{"compound": "a-HfO₂ (F coverage: 6.7 nm⁻²)", "system": "reaction MoO2Cl2 → MoO2Cl* + Cl* at a full inhibitor layer of butanethiol (bound by BuSH + F* → C4H9S* + HF; 4.2 per nm²), less one molecule per cell,, 1.19 nm² cell", "method": "optB88-vdW//r2SCAN+rVV10", "remark": "not checked against measurements; one patch of a glass that a learned potential made; other bonds change too; the slab has a lower form", "ΔE_rxn (separated reactants → adsorbed products) [eV]": -0.87}
{"compound": "pristine TiN(100)", "system": "reaction Co(CO)3(NO) → Co(CO)3* + NO*, 1.16 nm² cell", "method": "r2SCAN+rVV10", "remark": "the saddle may be that of another motion", "q_B(reacting Co, TS) from Bader charge analysis [e]": 0.44, "q_B(reacting N, TS) from Bader charge analysis [e]": -0.23}
{"compound": "amorphous SiO₂ with 4.1×10¹⁴ OH/cm²", "system": "reaction Mo(MeCp)(CO)2(NO) → Mo(MeCp)(CO)(NO)* + CO (Mo(MeCp)(CO)2(NO) = dicarbonyl(methylcyclopentadienyl)(nitrosyl)molybdenum) at a full inhibitor layer of acetic acid (bound by AcOH + OH* → C2H3O2* + H2O; 3.4 per nm²), 1.45 nm² cell", "method": "r2SCAN+rVV10", "remark": "not checked against measurements; one patch of a glass that a learned potential made; the slab has a lower form", "ΔE_rxn (separated reactants → adsorbed products) [eV]": 1.00}